monoclinic Lu2MgTiO6 (lutetium magnesium titanium oxide) (space group P21/c)
functional: r²SCAN
atomic volume: 10.9 Å³ per atom

tetragonal rhodium orthovanadate (space group I41md)
functional: r2SCAN+U with independent particles and r2SCAN+U's gap, where absorption reaches 1 per μm
remark: 0.46 eV above the gap
photon energy at α = 1 × 10⁴ cm⁻¹: 0.84 eV